PW91 predicts that Ta5MoC6 [Cmmm] has a computed energy band gap of 0.0 eV. PBEsol predicts that a sheet of CoTiO2Br2 (+2% uniaxial strain in its plane, at right angles to a shortest lattice vector) has a cell parameter a of 3.380 Å, a cell parameter along the b axis of 3.841 Å, an average distance from each atom to its closest neighbor of 2.141 Å, a thickness between the outermost atoms of 5.358 Å, a smallest first-neighbour distance of bromine of 2.381 Å and a distance from bromine to the furthest atom in its first coordination sphere of 2.595 Å. rVV10 predicts that niccolite (nickel arsenide) has a density of states within about 0.2 eV of the Fermi energy of 0.590 states/eV per atom and a Fermi velocity averaged over the Fermi surface of 5.353 10⁵ m/s. MACE-MPA-0 (machine-learned potential) gives Mg2TiSiO6 [R3, rhombohedral] (remark: without LO-TO splitting) a highest-frequency Γ mode without LO–TO splitting of 718 1/cm. revPBE predicts that CoAu2Ag [C2/m, monoclinic] (+0.8% uniaxial deformation along [100]) has a magnetic moment of 0.4 μ_B/atom. r2SCAN gives cubic lanthanum cobalt oxide [Pm-3m, cubic] (pressurized to 5 GPa) (remark: doubtful) a maximum atom-resolved spin moment of 1.497 Bohr magnetons. r2SCAN predicts that rhombohedral BiAlO3 [R3c] (-0.75% biaxial strain in the (0001) plane) has a conduction-band effective mass of 0.37 m_e. PBE predicts that a two-dimensional crystal of ordered MoS0.5Se1.5 has a computed energy band gap of 1.5 eV.